DFT results

| formula | system | theory | remark | Cd 3d core-level shift relative to the perfect crystal [eV] | initial-state contribution to the Cd 3d core-level shift relative to the perfect crystal [eV] | final-state contribution to the Cd 3d core-level shift relative to the perfect crystal [eV] |
|---|---|---|---|---|---|---|
| zincblende cadmium(II) telluride | Os-on-Cd substitution (Os_{Cd}), charge +2, atom: Cd with 4 Te at 2.81 to 2.98 Å, 4.6 Å from the defect | r2SCAN ΔSCF | such values missed their lab check, which had only other elements | 0.49 | 0.55 | -0.06 |